Within DFT (r2SCAN), the (110) LuGdO3 surface [Pnma] (top layer Gd (out of GdO), then O, O (out of GdO), O, 2 Lu, O, GdO, O, O, GdO and O) is found to have a surface energy γ of 1.53 J/m2. The (101) surface of PrPtAl [Pnma] (ending in Pr over Pt) was studied in DFT (r2SCAN), where its surface energy γ equals 1.05 J/m2. Within DFT (r2SCAN), the (1-21) surface of Rb4CuSi2O7 [P-1] (ending in O (out of SiO) over Si (out of SiO) and RbO) is found to have a surface energy γ of 0.51 J/m2. Within DFT (r2SCAN), the (0001) surface of SrSnTeO6 [P312] (ending in half a plane of Sr over 3 O) is found to have a surface energy γ of 0.90 J/m2. Within DFT (r2SCAN), the (103) surface of Sr2IrO4 [I4/mmm] (ending in half a plane of O over Sr) is found to have a surface energy γ of 1.41 J/m2. Within DFT (r2SCAN), the (01-12) NiCoSi4 surface [R-3m] (top layer 2 Si, then CoNi) is found to have a surface energy γ of 1.46 J/m2. the (10-14) SrNiSe2O8 surface [R-3] (top layer O, then O and O) was studied in r2SCAN+U, where its surface energy γ equals 0.34 J/m2. Within r2SCAN+rVV10, the (010) Y2(CO3)2(C2O4)·2H2O surface [Cmcm] (top layer half a layer of O, then C) is found to have a surface energy γ of 0.44 J/m2.